DFT results

Q: What does r2SCAN + SOC give for electrons in GaSbO4 in Cmmm?
A: The maximum S²σ/τ at 300 K is 2.0 ×10¹⁰ W/(m K² s), the maximum S²σ/τ at 600 K is 5.7 ×10¹⁰ W/(m K² s) and the maximum S²σ/τ at 900 K is 10 ×10¹⁰ W/(m K² s).

As measured, O5SiY2 (C2/c) has a linear thermal expansion coefficient of 8 10⁻⁶/K (approximate value).
Q: What does r2SCAN meta-GGA give for X2-O₅SiY₂?
A: The αa (300 K) is 0.5 ppm/K, the thermal expansion coefficient along the b axis at 300 K is 5.5 ppm/K and the lattice thermal expansion coefficient (1/c)(dc/dT) at 300 K is 8.5 ppm/K.

Task: estimate the r2SCAN meta-GGA result for Cu2InAlS4 in I-42m.
Answer: maximum phonon frequency 469 cm⁻¹, highest LO phonon frequency at Γ 468 cm⁻¹, centroid of the phonon DOS 221 cm⁻¹, Debye temperature from the mean phonon frequency 424 K, largest phonon band gap 54 cm⁻¹ and energy of zero-point lattice vibrations 41.1 meV atom⁻¹

Task: estimate the r2SCAN meta-GGA result for TmBi2O4Br in P4/mmm (at 300 K).
Answer: κph ∥ a 8.9 W/(m K), lattice thermal conductivity along the b axis 8.9 W/(m K) and c-axis phonon thermal conductivity kph 1.4 W/(m K)

Q: What does r2SCAN+rVV10 give for monoclinic BiNSr₂Zn in P2₁/m, monoclinic (absolute temperature 300 K)?
A: The third- to second-order force ratio F3/F2 in percent at classical thermal displacements is 20, the 100 × τ_4ph⁻¹/τ_total⁻¹ for heat-carrying modes is 7 and the wave-like tunneling share of κL in percent is 4.

Q: What does r2SCAN+rVV10 give for orthorhombic CdCsTbTe₃ in Cmcm, orthorhombic?
A: The formation enthalpy is -1.31 eV per atom.

Task: estimate the r2SCAN meta-GGA result for monoclinic AgGe₂HfO₇ in C2, monoclinic (remark: has imaginary modes).
Answer: phonon ω_min (imaginary modes negative) -29 cm⁻¹, maximum phonon frequency 934 cm⁻¹ and highest LO phonon frequency at Γ 930 cm⁻¹

Q: What does r2SCAN+rVV10 and r2SCAN give for cubic ordered Mg₀.₇₅Cd₀.₂₅Te in P-43m, cubic?
A: The αe is 0.533, the electron polaron binding energy is 16 meV, the electron effective mass including polaronic renormalisation is 0.21 m0, the Frohlich coupling strength for holes is 1.18, the polaron binding energy for holes is 35 meV and the hole effective mass including the polaron correction is 1.2 m0.